compound, symmetry, case, method, remark, result
tetragonal Y2ZrZn, "P4mm, no. 99", lattice parameters set to Sc2ZrZn values, vdW-DF3-opt2, -, electronic density of states near the Fermi level (within about 0.2 eV) 1.028 states/eV per atom; average Fermi velocity 2.778 10⁵ m/s
CsCl-type CoSi, "Pm-3m, no. 221", (001) in-plane biaxial strain of -1.5%, WC, -, electronic density of states near the Fermi level (within about 0.2 eV) 0.783 states/eV per atom; average Fermi velocity 2.911 10⁵ m/s; spin polarization near EF -46.19 %; highest spin moment of any atom 0.481 Bohr magnetons
monoclinic Pt3Pd6TlCd2, "C2/m, no. 12", -, optB88-vdW, doubtful: it includes the strain energy of another functional's geometry, enthalpy of formation -0.16 eV per atom
triclinic Rb2AsPS4, "P1, no. 1", -, DFT-PBEsol, -, atomic volume 30.6 Å³/atom
tetragonal Cs2ScCl5, "P4/mmm, no. 123", -, WC, -, wavenumber of the lowest-lying optical phonon at the Brillouin zone centre (negative if imaginary) 42.38 cm^-1
orthorhombic BaMg2Se2S, "Imm2, no. 44", -, DFT (LDA), -, calculated E_gap 1.59 eV
Mg2Y3Sn, P-3m1, -, DFT-PBEsol, -, wavenumber of the lowest-lying optical phonon at the Brillouin zone centre (negative if imaginary) 75.79 cm^-1; phonon-induced electrical resistivity parallel to the basal plane at 300 K 66.67 μΩ·cm; phonon-induced electrical resistivity in the c direction at 300 K 37.44 μΩ·cm; electron-phonon interaction constant lambda 0.287; electron MFP at 300 K 5.567 nm
Ag2Tl, Cm, -, DFT-PBEsol, without LO-TO splitting, maximum zone-center phonon frequency (no LO-TO splitting) 160 cm^-1
trigonal Hf3NbAl2, "P-3m1, no. 164", -, DFT-r2SCAN, -, c-axis resistivity scaling figure of merit (ρ0λ) 11.79 10⁻¹⁶ Ω m²
monoclinic MgZn2STeSe, "C2, no. 5", -, DFT-r2SCAN, -, enthalpy of formation -0.97 eV per atom
hexagonal Ta2SiC, "P63/mmc, no. 194", -, DFT-r2SCAN, -, wavenumber of the lowest-lying optical phonon at the Brillouin zone centre (negative if imaginary) 86.39 cm^-1
orthorhombic Fe3PtPd2, "Cmmm, no. 65", -, DFT-HSE06, doubtful: it relaxed to a cell whose proportions differ from the given one's by over 8%, wavenumber of the lowest-lying optical phonon at the Brillouin zone centre (negative if imaginary) -257.0 cm^-1
rhombohedral Sb3S2, "R-3m, no. 166", -, WC, -, atomic volume 25.5 Å³/atom
tetragonal Sr2Ni3P4, "P-4m2, no. 115", -, DFT-PBEsol, -, K0 109 GPa
tetragonal Fe4Sn3, "I4/mmm, no. 139", -, BLYP, doubtful: it includes the strain energy of another functional's geometry, enthalpy of formation 0.28 eV per atom
tetragonal Co8B3C, "P422, no. 89", -, DFT-PBEsol, -, enthalpy of formation -0.14 eV per atom
Zr2MgAl, Cmmm, on the lattice of Zr2ZnAl, N12-SX, doubtful, average Fermi velocity 4.522 10⁵ m/s
trigonal BaPdBiO6, "P312, no. 149", -, DFT-HSE06, without LO-TO splitting, maximum zone-center phonon frequency (no LO-TO splitting) 657 cm^-1
Sc2In3N5, Imm2, -, TASK, -, calculated E_gap 1.85 eV
LaLi4Ag2, I4/mmm, -, DFT-r2SCAN, -, electronic density of states near the Fermi level (within about 0.2 eV) 0.575 states/eV per atom
rhombohedral MgSnCu3Ag, "R3m, no. 160", -, r²SCAN-L, -, atomic volume 15.8 Å³/atom
LuYTl2Te3S, Pm, -, PET-MAD-S 1.6 (machine-learned potential), -, enthalpy of formation -1.36 eV per atom
trigonal TiV2Rh9, "P-3m1, no. 164", -, DFT-PBEsol, -, "aggregate compressional wave velocity VP 6.719 km/s; speed of sound (shear waves, polycrystal) 3.877 km/s; elastic-constant Debye temperature TD 539.7 K"
monoclinic Gd2Si2O7, "C2/m, no. 12", -, DFT-HSE06, -, calculated E_gap 6.29 eV
orthorhombic Zr3MoW2Si3, "Amm2, no. 38", -, DFT-HSE06, -, enthalpy of formation -0.61 eV per atom
Sc2AlN3, Immm, -, M05-2X, -, calculated E_gap 4.44 eV
monoclinic VSn3Se8, "P2/m, no. 10", -, r²SCAN+D3(BJ), -, a 6.588 Å; b 3.746 Å; c-axis lattice parameter 12.06 Å; mass density 5.795 g cm⁻³; average distance from each atom to its closest neighbor 2.635 Å; conventional unit-cell parameter β 90.25 degrees
hexagonal Hf4GaGeC2, "P-6m2, no. 187", -, PET-OMat-S (machine-learned potential), -, wavenumber of the lowest-lying optical phonon at the Brillouin zone centre (negative if imaginary) 54.18 cm^-1
tetragonal MnMoAl, "P4/nmm, no. 129", -, DFT-PBEsol, -, mass density 7.399 g cm⁻³; average distance from each atom to its closest neighbor 2.525 Å; a 2.999 Å; c-axis lattice parameter 8.877 Å; ⟨d⟩ from the Mo site to its 14 NNs 2.804 Å
cubic Co2Si, "Fm-3m, no. 225", (001) in-plane biaxial strain of -1%, PBEsol+DMFT, -, largest long-lived d-shell local moment in the paramagnetic state 0.263 Bohr magnetons; maximum short-time (τ = 0) d-shell moment 1.383 Bohr magnetons; quasiparticle mass enhancement factor m*/mb 1.542
cubic Sr2AgGa, "Fm-3m, no. 225", -, revTPSS, -, calculated E_gap 0.00 eV
monoclinic NaAsS2, "C2/c, no. 15", -, TASK, -, CBM effective mass 0.43 m₀